At the HSE06 level, SnSi2O6 (C222) (under 2 GPa pressure) shows a calculated min. direct gap of 5.202 eV.
According to B3LYP, ordered Hg0.5Zn0.5Se0.25S0.25Te0.5 (P3m1) has a calculated min. direct gap of 0.912 eV.